## ordered Si0.5Ge0.5 [P6_3/mmc]
SCAN results
atomic volume: 18 Å³ per atom

## VTaTiC3 [P3m1]
SevenNet-l3i5 (machine-learned potential) results
remark: without LO-TO splitting
top zone-centre optical mode: 663 cm^-1

## wurtzite boron nitride, (11-20) in-plane biaxial strain of -1%
PET-OMat-S (machine-learned potential) results
strain-induced change in total energy: 3.752 meV atom⁻¹
avg. in-plane stress (+ = tension): -10.34 GPa

## IrFe2Sr5O10 [I4/mmm]
PBE+U results
atomic volume: 15 Å³ per atom